Formula; Space group; System; Theory; Remark; Calculated minimum direct energy gap [eV]; experiment
wurtzite AlN; P63mc; -; MS2; -; 4.545; band gap 5.9 eV (wurtzite, 300 K)
SnSi₇; Pm, no. 6; under biaxial strain of -0.5% in the (001) plane; WC; doubtful: the gap is so narrow that the bands may be crossed or inverted; 0.158; -
bulk Janus 3R-MoSSe; -; -; GW (G0W0@PBE); -; 2.041; -
GeZrO3; Pm-3m; -; GGA-PBEsol; -; 1.792; -
In3GaSe3S; -; sheet, +0.75% biaxial strain in its plane; HSE06@PBE; -; 2.440; -
Y₂InGaO₆; P-6m2, no. 187; -; GGA-PBE; -; 2.473; -
ZrGe2SiO8; Pmmm; -; GGA-PBE; -; 1.244; -
Ga₃AlP₃As; Cm, no. 8; (001) in-plane biaxial strain of +2.4%, no out-of-plane cell relaxation; HSE06@PBE; -; 1.846; -